Computed values

Crystal, Symmetry, Theory, d ln M/d ln V, Incompressibility K [GPa]
AgCr2Se4, No. 227, DFT (r2SCAN), 0.63, 71.9
Co7Al3, No. 12, DFT (r2SCAN), 0.71, 180
LaYIn2, No. 47, DFT (r2SCAN), 1.54, 54.8
YCoPdSi2, No. 119, DFT (r2SCAN), 1.45, 136